First-principles data

optB88-vdW run on Mo1 Pt2(001) surface (Immm), 16.5 Å film (remark: doubtful: it includes the strain energy of another functional's geometry) finished: γ_surf = 2.5 J m-2
BEEF-vdW run on Co2 Fe1 Ni1(110) surface (P4mm), 7.0 Å film (remark: doubtful: it includes the strain energy of another functional's geometry) finished: γ_surf = 2.4 J m-2
WC run on Ni1 Pt1 Ta4(101) surface (P4/mcc), 3.9 Å film (remark: doubtful: it includes the strain energy of another functional's geometry) finished: γ_surf = 3.0 J m-2
PBEsol run on Co4 Cu1 Ga5(110) surface (P4/mmm), 4.0 Å film finished: γ_surf = 1.7 J m-2
r2SCAN+SOC run on Al1 Si1 Y1(10-10) surface (P-62m), 6.0 Å film finished: γ_surf = 1.2 J m-2
r2SCAN+SOC run on Nb5Cu (P4/mmm), (110) surface, 9.3 Å film (remark: doubtful: it includes the strain energy of another functional's geometry) finished: γ_surf = 2.3 J m-2
MACE-MPA-0 (machine-learned potential) run on Cu1 Pd2 Zr1(100) surface (Pmmn), 6.8 Å film finished: γ_surf = 1.4 J m-2
LDA run on Au3 Pt1(11-20) surface (P-6m2), 7.0 Å film (remark: doubtful: it includes the strain energy of another functional's geometry) finished: γ_surf = 1.9 J m-2
EAM (force field) run on Ni1 Pt2 W1(100) surface (I4/mmm), 5.7 Å film finished: γ_surf = 2.3 J m-2
HSE06 run on TiNb2N3 (P-6m2), (11-20) surface, 7.3 Å film (remark: doubtful: it includes the strain energy of another functional's geometry) finished: γ_surf = 2.9 J m-2
r2SCAN run on TiRhCuSn (F-43m), (110) surface, 6.6 Å film finished: γ_surf = 1.5 J m-2
GAM run on indium(001) surface (P4132), 8.1 Å film (remark: doubtful: it includes the strain energy of another functional's geometry) finished: γ_surf = 0.2 J m-2; vs expt.: In (I4/mmm): mean surface energy = 0.63 J/m² (generally measured just below the melting point)
HSE06 run on In3Al2As4Sb (Imm2), (100) surface, 8.5 Å film finished: γ_surf = 0.6 J m-2
WC run on MgCoO3 (R-3), (0001) surface, 9.0 Å film (remark: doubtful: it includes the strain energy of another functional's geometry) finished: γ_surf = 0.9 J m-2
HSE12s+SOC run on Mo1 O6 Ta2(001) surface (P42/mnm), 4.3 Å film finished: γ_surf = 2.3 J m-2
r2SCAN+SOC run on TlSbTeO6 (P312), (11-20) surface, 5.3 Å film (remark: doubtful: it includes the strain energy of another functional's geometry) finished: γ_surf = 0.7 J m-2
HSE06 run on AgCo2NiF8 (Cmmm), (100) surface, 9.9 Å film (remark: not the ground state; doubtful: it includes the strain energy of another functional's geometry) finished: γ_surf = 0.5 J m-2
HSE06 run on Li1 Ni2 Si1(110) surface (Fm-3m), 7.7 Å film (remark: doubtful: it includes the strain energy of another functional's geometry) finished: γ_surf = 1.3 J m-2
MACE-MPA-0 (machine-learned potential) run on Br1 Ca2 H3(10-10) surface (P-3m1), 10.0 Å film finished: γ_surf = 0.9 J m-2
PBEsol run on Co1 Cu1(11-20) surface (R-3m), 3.7 Å film finished: γ_surf = 2.4 J m-2
HSE06 run on SrAgCu (I-4m2), (100) surface, 4.3 Å film (remark: doubtful: it includes the strain energy of another functional's geometry) finished: γ_surf = 0.7 J m-2
PET-MAD-S 1.6 (machine-learned potential) run on ordered CdS0.75Te0.25(010) surface (Cm), 4.2 Å film finished: γ_surf = 0.3 J m-2
SevenNet-0 (machine-learned potential) run on Ba1 O3 Pd1(11-20) surface (P63mc), 5.7 Å film finished: γ_surf = 0.6 J m-2
HSE06 run on Ca6 Mg2 N1(111) surface (Fm-3m), 17.7 Å film (remark: doubtful: it includes the strain energy of another functional's geometry) finished: γ_surf = 0.6 J m-2